Computed values

Task: estimate the r²SCAN+D3(BJ) result for BiInSb$_{2}$S$_{6}$ (Cm).
Answer: calculated energy gap 1.05 eV

Task: estimate the HSE06 result for Cs$_{2}$RbAsF$_{6}$ (Fm$\bar{3}$m) (uniaxial strain ∥ [110]: +0.8%).
Answer: calculated energy gap 5.74 eV

Q: What does HSE06 give for MoNb3CN2 (Immm)?
A: The calculated energy gap is 0.00 eV.

Q: What does r²SCAN give for KBiSn$_{2}$O$_{6}$ (P4mm)?
A: The calculated energy gap is 1.89 eV.

Q: What does rVV10 give for bismuthinite (bismuth trisulfide) (Pnma)?
A: The calculated energy gap is 1.21 eV.
In experiments on it, the band gap is 1.3 eV (298 K).

Q: What does r²SCAN give for Y$_{3}$LuZn$_{2}$In$_{2}$ (I4mm)?
A: The calculated energy gap is 0.00 eV.

Task: estimate the GLLB-SC result for Sn$_{2}$Pb$_{2}$S$_{2}$TeSe (Pm) ([100] axis strained by +2.4%, remaining dimensions unchanged).
Answer: calculated energy gap 1.24 eV

Task: estimate the HSE06 result for B$_{5}$N$_{2}$P$_{2}$As (R3m).
Answer: calculated energy gap 0.92 eV

Q: What does PBEsol give for SrHfNbVO$_{8}$ (Cm)?
A: The calculated energy gap is 3.30 eV.

Task: estimate the r²SCAN+SOC result for TaZrCN (P63mc) (on the lattice of TaNbCN).
Answer: calculated energy gap 0.00 eV

Q: What does B3LYP+SOC give for InVO4 (I41/amd)?
A: The calculated energy gap is 4.40 eV.

Q: What does TM give for InCuHfSe3 (Cmcm)?
A: The calculated energy gap is 0.23 eV.

Task: estimate the r²SCAN result for La2Au (P-3m1) (on the lattice of La2Ir).
Answer: calculated energy gap 0.00 eV

Q: What does r²SCAN+rVV10 give for lead tetroxide (Pbam) (uniaxial strain ∥ [010]: +4.5%)?
A: The calculated energy gap is 1.18 eV.
Experimentally, unstrained Pb3O4 (red lead, P42/mbc) has a band gap of 2.14 eV.

Q: What does HSEsol give for TiTa$_{3}$Si$_{2}$ (Fmm2) (ε$_{biax}$ = +1.5% in the (001) plane, all other strains zero)?
A: The calculated energy gap is 0.00 eV.

Task: estimate the rev-vdW-DF2 result for Rb$_{2}$SrCd$_{2}$S$_{4}$ (C2/m).
Answer: calculated energy gap 1.58 eV

Q: What does HSE06 give for Lu$_{4}$InGaN$_{6}$ (P2/m)?
A: The calculated energy gap is 2.08 eV.

Task: estimate the HSE06 result for Si$_{3}$C (P6$_{3}$mc) (in the Ge$_{3}$C lattice).
Answer: calculated energy gap 0.00 eV

Task: estimate the HSE06 result for Sn$_{3}$Ge$_{2}$ (Imm2) (under 1 GPa).
Answer: calculated energy gap 0.00 eV

Task: estimate the GAM result for Sr$_{3}$Y$_{4}$O$_{9}$ (R3).
Answer: calculated energy gap 3.80 eV

Task: estimate the HISS result for molybdenum diarsenide (C2/m) (ε$_{biax}$ = +1.6% in the (001) plane, all other strains zero).
Answer: calculated energy gap 0.00 eV
When unstrained MoAs2 (C2/m) is measured, the band gap is 0 eV (a metal, no gap).

Task: estimate the HSE06 result for magnesium sulphate (F$\bar{4}$3m).
Answer: calculated energy gap 7.11 eV

Task: estimate the HSE06 result for Sr$_{3}$Hf$_{2}$PbO$_{9}$ (P$\bar{3}$m1) (in the Ba$_{3}$Hf$_{2}$PbO$_{9}$ lattice).
Answer: calculated energy gap 4.42 eV

Task: estimate the DD-r²SCANH result for MgSrNF (R3m).
Answer: calculated energy gap 3.36 eV